Simulation summary

2H-VTe2 (space group P63/mmc) / rVV10 / DOS near E$_F$ (about ±0.2 eV) 0.331 states/eV per atom / spin polarization near E$_F$ -41.65 % / highest spin moment of any atom 1.010 μ_B
HfPt3B (space group Pm-3m), on the lattice of HfRh3B / DFT-PBEsol / DOS near E$_F$ (about ±0.2 eV) 0.727 states/eV per atom
TiNbSn$_2$As$_2$ (space group #99) / BEEF-vdW / DOS near E$_F$ (about ±0.2 eV) 0.373 states/eV per atom
AgCuSn (space group #107) / DFT-PBEsol / DOS near E$_F$ (about ±0.2 eV) 0.282 states/eV per atom / shear modulus (VRH average) 16.79 GPa / Hill Young's modulus E$_H$ 47.67 GPa / single-crystal elastic constant C11 98.92 GPa / single-crystal elastic constant C12 95.19 GPa / single-crystal elastic constant C13 90.03 GPa
Ni3Sn (space group I4/mmm), -1% biaxial strain in the (110) plane / rev-vdW-DF2 / DOS near E$_F$ (about ±0.2 eV) 0.616 states/eV per atom / average Fermi velocity 4.175 10⁵ m/s
WMo2Ta (space group P4/mmm) / SCAN / DOS near E$_F$ (about ±0.2 eV) 0.439 states/eV per atom / average Fermi velocity 7.682 10⁵ m/s
RuAl$_7$ (space group #65) / HSE12 / DOS near E$_F$ (about ±0.2 eV) 0.302 states/eV per atom
VNi2 (space group Cmcm) / r2SCAN+rVV10 / DOS near E$_F$ (about ±0.2 eV) 0.678 states/eV per atom / spin polarization near E$_F$ 0.26 % / highest spin moment of any atom 0.501 μ_B
ScPtPd$_2$ (space group #123), at 10 GPa / DFT-r2SCAN / DOS near E$_F$ (about ±0.2 eV) 0.652 states/eV per atom / average Fermi velocity 4.014 10⁵ m/s
MgCu2VTe4 (space group I-42m), on the lattice of MgCu2SnTe4 / r2SCAN+rVV10 / DOS near E$_F$ (about ±0.2 eV) 0.555 states/eV per atom / spin polarization near E$_F$ 67.13 % / highest spin moment of any atom 1.871 μ_B
TiNiCuAl (space group #186) / r2SCAN+rVV10 / DOS near E$_F$ (about ±0.2 eV) 0.540 states/eV per atom
MoPt$_3$ (space group #59), +1.6% biaxial strain in the (100) plane / OFR2 / DOS near E$_F$ (about ±0.2 eV) 0.737 states/eV per atom / strain energy 11.74 meV per atom / average in-plane stress (tensile positive) 7.524 GPa
HfZr2Cu (space group P4/mmm), +0.8% biaxial strain in the (001) plane / sX-LDA / DOS near E$_F$ (about ±0.2 eV) 0.791 states/eV per atom / average Fermi velocity 3.254 10⁵ m/s
PtPd2 (space group P-3m1), +3% biaxial strain in the (0001) plane, other dimensions held / SCAN / DOS near E$_F$ (about ±0.2 eV) 1.914 states/eV per atom / average Fermi velocity 2.986 10⁵ m/s / strain energy 39.54 meV per atom / average in-plane stress (tensile positive) 12.69 GPa
RuPt (space group #123) / DFT-PBEsol / DOS near E$_F$ (about ±0.2 eV) 1.339 states/eV per atom / average Fermi velocity 4.839 10⁵ m/s
MgLa$_2$Y (space group #99) / SOGGA / DOS near E$_F$ (about ±0.2 eV) 1.224 states/eV per atom / average Fermi velocity 2.895 10⁵ m/s / shear modulus (VRH average) 21.92 GPa / Hill Young's modulus E$_H$ 53.98 GPa / single-crystal elastic constant C11 62.03 GPa / single-crystal elastic constant C12 9.50 GPa
tetragonal Pt$_2$Si, +1% uniaxial strain along [001] / DFT-r2SCAN / DOS near E$_F$ (about ±0.2 eV) 0.231 states/eV per atom / average Fermi velocity 11.45 10⁵ m/s / ħω_p (directional average) 7.448 eV / intraband plasma frequency ω$_p$ (E ∥ ab) 6.239 eV / c-axis unscreened plasma energy 9.410 eV / orientation-averaged ρλ product 10.89 10⁻¹⁶ Ω m²
TiPd$_7$ (space group #139), +2.4% biaxial strain in the (100) plane / DFT-r2SCAN / DOS near E$_F$ (about ±0.2 eV) 0.716 states/eV per atom / strain energy 8.324 meV per atom / average in-plane stress (tensile positive) 3.789 GPa
Ta$_3$MoSnP$_3$ (space group #38), on the lattice of Ta3MoAsP3 / DFT-HSE06 / DOS near E$_F$ (about ±0.2 eV) 0.293 states/eV per atom
CaYIr$_4$ (space group #216), +2% biaxial strain in the (001) plane / HISS (remark: doubtful: the cell isn't fully relaxed) / DOS near E$_F$ (about ±0.2 eV) 0.644 states/eV per atom / strain energy 11.52 meV per atom / average in-plane stress (tensile positive) 5.401 GPa
Co2AlSi (space group Fm-3m), -0.8% biaxial strain in the (110) plane / DFT-HSE06 / DOS near E$_F$ (about ±0.2 eV) 0.192 states/eV per atom / spin polarization near E$_F$ 29.55 % / highest spin moment of any atom 0.904 μ_B / strain energy 1.804 meV per atom / average in-plane stress (tensile positive) -3.647 GPa
TbRu2B2 (terbium ruthenium boride) (space group I4/mmm) / HSE12 / DOS near E$_F$ (about ±0.2 eV) 0.201 states/eV per atom / spin polarization near E$_F$ 9.41 % / highest spin moment of any atom 6.051 μ_B
Ni$_2$Si (space group #189) / MS2 / DOS near E$_F$ (about ±0.2 eV) 0.374 states/eV per atom
Bi-I / mBEEF / DOS near E$_F$ (about ±0.2 eV) 0.085 states/eV per atom
Y3GaN (space group Pm-3m), +1.6% uniaxial strain along [001], other dimensions held / DFT-r2SCAN / DOS near E$_F$ (about ±0.2 eV) 0.376 states/eV per atom / ħω_p (directional average) 3.216 eV / intraband plasma frequency ω$_p$ (E ∥ ab) 3.191 eV / c-axis unscreened plasma energy 3.267 eV / orientation-averaged ρλ product 22.59 10⁻¹⁶ Ω m² / ρ$_{0λ}$ within the basal plane 22.93 10⁻¹⁶ Ω m²
AuNTi$_3$ (space group Pm$\bar{3}$m, No. 221), ε$_{biax}$ = +1% in the (001) plane / r2SCAN+D3(BJ)-ATM / DOS near E$_F$ (about ±0.2 eV) 0.648 states/eV per atom / spin polarization near E$_F$ 51.18 % / highest spin moment of any atom 0.293 μ_B / strain energy 1.100 meV per atom / average in-plane stress (tensile positive) 2.476 GPa
AgIrZn2 (space group I-4m2) / WC / DOS near E$_F$ (about ±0.2 eV) 0.452 states/eV per atom / average Fermi velocity 5.823 10⁵ m/s
YCuPdIn (space group #216) / DFT-PBEsol / DOS near E$_F$ (about ±0.2 eV) 0.580 states/eV per atom / average Fermi velocity 5.537 10⁵ m/s / shear modulus (VRH average) 28.78 GPa / Hill Young's modulus E$_H$ 79.22 GPa / single-crystal elastic constant C11 140.6 GPa / single-crystal elastic constant C12 90.06 GPa
CeNi$_2$B$_2$C (space group #139) / PBEsol+SOC / DOS near E$_F$ (about ±0.2 eV) 0.979 states/eV per atom
CaZrPd$_2$ (space group #123) / HLE17 (remark: doubtful) / DOS near E$_F$ (about ±0.2 eV) 0.742 states/eV per atom / average Fermi velocity 3.470 10⁵ m/s
body-centered cubic Nb, +2% biaxial strain in the (001) plane / vdW-DF-cx / DOS near E$_F$ (about ±0.2 eV) 1.550 states/eV per atom / average Fermi velocity 5.419 10⁵ m/s / strain energy 9.789 meV per atom / average in-plane stress (tensile positive) 4.030 GPa
Cu3AsTe4 (space group I-42m), +2% uniaxial strain along [100] / DFT-PBEsol / DOS near E$_F$ (about ±0.2 eV) 0.385 states/eV per atom / strain energy 1.331 meV per atom / longitudinal stress in uniaxial tension (+) or compression (−) 0.814 GPa